DFT results

compound  symmetry  case  measured  functional  remark  result
BaZrNbSe5  C2/m, monoclinic  -  -  r²SCAN  the magnetic order is undecided  largest site-resolved magnetic moment 0.62 Bohr magnetons; magnetization 0.05 T; magnitude of the spin polarisation of the Fermi-level density of states 81 %; lowest energy among non-FM spin configurations, referenced to FM 0.0 meV per magnetic atom
SrNi4Si  Pnma, orthorhombic  -  -  r²SCAN  -  formation energy from the elements -0.23 eV per atom
FeSi2 (iron disilicide)  Pnma, orthorhombic  -  FeSi2 (β-lebeauite, Cmce): formation enthalpy -19.4 kcal/mol (298 K)  r²SCAN  -  formation energy from the elements -0.20 eV per atom
KMn4F12  R-3  start: r²SCAN  -  DFT (r2SCAN)  -  band gap of the r2SCAN starting point for G0W0 0.63 eV
ZnSnS  P21  -  -  r2SCAN+rVV10  -  calculated band gap 0.37 eV
CuPdSbSe3  P212121, orthorhombic  -  -  a learned potential, on a structure that the potential relaxed and DFT didn't  -  volume of the MLFF-optimized structure without DFT optimization 22.01 Å^3/atom; E_f (MLIP energy and geometry, not DFT-relaxed) -0.339 eV per atom; ΔE_MLIP vs. competing phases (MLIP-relaxed, not DFT-relaxed) -5 meV per atom
In2W2O5  P21/c, monoclinic  -  -  PET-MAD, harmonic, on a structure that the potential relaxed and DFT didn't  -  lowest Γ-point optical phonon frequency from a machine-learned potential (negative if imaginary) 27 cm-1; highest Γ-point phonon frequency without LO-TO splitting (machine-learning potential) 735 cm-1; minimum phonon frequency over cell-doubling q-points with a machine-learned interatomic potential (negative values denote imaginary frequencies) 8 cm-1; frequency of the most unstable phonon mode with a machine-learned interatomic potential (negative, or 0 if all modes are stable) 0 cm-1; phonon ω_max (MLIP) 739 cm-1; average phonon frequency from a machine-learning interatomic potential 317 cm-1
Bi2Mg10Te7  C2, monoclinic  -  -  r2SCAN+rVV10  -  shear elastic modulus 14 GPa; Young's modulus 37 GPa
AlB3C3  Pnma, orthorhombic  -  -  derived from diffusion Monte Carlo on cohesion (with LDA's fixed nodes) and from the RPA on formation and cohesion (on r2SCAN's orbitals)  -  amount by which the random phase approximation underestimates the cohesive energy 0.42 eV per atom
Mn2Sn2O5  P-1, triclinic  -  -  r2SCAN+U+rVV10  -  cell volume per atom 13.8 Å^3/atom
Ga2GeO5  Pnnm  -  density 4.98 g/cm³  r2SCAN+U  -  volumetric mass density 4.94 g cm⁻³
SrLaVO4  Cc, monoclinic  -  -  r²SCAN  -  cell volume per atom 13.5 Å^3/atom
K12Ga5Ge7H41  Pm  -  -  HSE06  -  calculated band gap 3.95 eV
Sc3NbN4  R-3m  -  -  r²SCAN  -  volumetric mass density 5.34 g cm⁻³; energy above the convex hull of competing phases -1 meV per atom; cohesive energy per atom 6.74 eV per atom; total DOS at the Fermi energy 0.06 per eV per atom
RbBa3CrTiRu2O12  Cmme, orthorhombic  -  -  HSE06  -  calculated min. direct gap 0.95 eV
ordered Ge0.4Si0.6Se  C222, orthorhombic  -  -  r2SCAN+rVV10  -  formation energy from the elements -0.34 eV per atom